r2SCAN meta-GGA run on Al on the Ru site at the Σ3 (111)[1-10] symmetric tilt grain boundary of CsCl-type RuAl, 1.62 solute atoms/nm² finished: shortest Al-Ru distance = 2.40 Å, shortest Al-Al distance = 2.58 Å, Bader charge of the Al solute = 1.72 e, expansion normal to the boundary, relative to the clean one = 0.03 Å